DFT-r2SCAN run on (110)-oriented In2MoO6 surface (P42/mnm) finished: valence band maximum below the vacuum level = 7.1 eV
r²SCAN+rVV10 run on Nb5Se2S2 (C2/m) finished: E_f = -0.9 eV atom⁻¹
DFT-HSE06 run on X2-Sc2SiO5 finished: calculated bandgap energy = 6.5 eV
DFT-r2SCAN run on V2Mn4Al3 (I4/mmm) finished: E_f = -0.3 eV atom⁻¹